DFT results

| formula | space group | system | method | remark | result |
|---|---|---|---|---|---|
| BaCuSn3 | I4mm | -1% biaxial strain in the (100) plane | PBEsol | - | average DOS within approximately ±0.2 eV of the Fermi level 0.271 states/eV per atom; E(ε) − E(0) 1.456 meV atom⁻¹; average of the two in-plane principal stresses (tension taken as positive) -0.777 GPa |
| ZnPdRhCd | #216 | - | PBEsol | - | average DOS within approximately ±0.2 eV of the Fermi level 0.238 states/eV per atom; mean Fermi velocity ⟨vF⟩ 7.548 10⁵ m/s; G_VRH 55.60 GPa; aggregate Young's modulus Y (VRH) 150.0 GPa; single-crystal elastic constant C11 210.3 GPa; single-crystal elastic constant C12 143.4 GPa |
| Al5Cu4Ru | #83 | - | OFR2 | - | average DOS within approximately ±0.2 eV of the Fermi level 0.211 states/eV per atom |
| Sc2Cd2C | R-3m | - | HSE06 | - | average DOS within approximately ±0.2 eV of the Fermi level 0.433 states/eV per atom |
| ordered Zr0.5Ti0.5Te2 | #12 | at 1 GPa | LDA | - | average DOS within approximately ±0.2 eV of the Fermi level 0.408 states/eV per atom |
| AuMg4 | I4/mmm | - | LDA | - | average DOS within approximately ±0.2 eV of the Fermi level 0.349 states/eV per atom |
| Ni3IrZr2 | #166 | - | r2SCAN | - | average DOS within approximately ±0.2 eV of the Fermi level 0.806 states/eV per atom |
| zirconium tin carbide MAX phase | #194 | - | mBEEF | - | average DOS within approximately ±0.2 eV of the Fermi level 0.387 states/eV per atom |
| Pt2YBa | #123 | on the lattice of CaYPt2 | PBEsol | - | average DOS within approximately ±0.2 eV of the Fermi level 0.378 states/eV per atom; mean Fermi velocity ⟨vF⟩ 6.621 10⁵ m/s; direction-averaged Drude plasma frequency 5.249 eV; in-plane Drude plasma frequency 5.723 eV; unscreened plasma frequency along c 4.141 eV; (ρλ)_avg over directions 14.05 10⁻¹⁶ Ω m² |
| TiZrC | #59 | - | HSE06 | - | average DOS within approximately ±0.2 eV of the Fermi level 0.501 states/eV per atom |
| Nb4Ta2C3 | #156 | - | vdW-DF3-opt1 | - | average DOS within approximately ±0.2 eV of the Fermi level 0.335 states/eV per atom |
| SnGe7C2 | I-4m2 | +1% biaxial strain in the (100) plane | HSE06 | doubtful | average DOS within approximately ±0.2 eV of the Fermi level 0.143 states/eV per atom |
| Sc2SbBi | #194 | +1.5% biaxial strain in the (0001) plane | rSCAN | - | average DOS within approximately ±0.2 eV of the Fermi level 0.190 states/eV per atom |
| CaZn2GaSi | I4mm | on the lattice of SrZn2GaSi | r2SCAN | - | average DOS within approximately ±0.2 eV of the Fermi level 0.222 states/eV per atom |
| AlIn2P3 | #164 | - | HSE06 | - | average DOS within approximately ±0.2 eV of the Fermi level 0.419 states/eV per atom |
| CrB-type ZrAl | Cmcm | - | r2SCAN | - | average DOS within approximately ±0.2 eV of the Fermi level 0.607 states/eV per atom; mean Fermi velocity ⟨vF⟩ 4.649 10⁵ m/s; G_VRH 74.22 GPa; aggregate Young's modulus Y (VRH) 183.0 GPa; ν (Hill average) 0.233; longitudinal acoustic velocity (polycrystalline average) 6.528 km/s |